According to transition-state theory on HSE06-D3(BJ)//r²SCAN+rVV10, the reaction O-SiMe2Cl* + H2O → O-SiMe2(OH)* + HCl (co-reactant's ligand exchange; following O-H* + SiMe2Cl2 → O-SiMe2Cl* + HCl; the grafted Si is bonded to one O of the surface) on a-SiO2 (4.1 OH/nm²) (1.45 nm² supercell) (remark: r2SCAN+rVV10 missed its lab check on barriers; one patch of a glass that a learned potential made) has a base-10 logarithm of the forward reaction rate constant (s⁻¹) from the adsorbed complex at 300 °C of 0.6 and a base-10 logarithm of the forward reaction rate constant (s⁻¹) from the adsorbed complex at 400 °C of 1.9.